First-principles data

CaLa2TiO6 in P21/c / MACE-MPA-0 (machine-learned potential) (remark: without LO-TO splitting) / maximum zone-center phonon frequency (no LO-TO splitting) 638 cm^-1
HfGeSiN4 in I212121 / PET-OMAD-S (machine-learned potential) (remark: without LO-TO splitting) / maximum zone-center phonon frequency (no LO-TO splitting) 857 cm^-1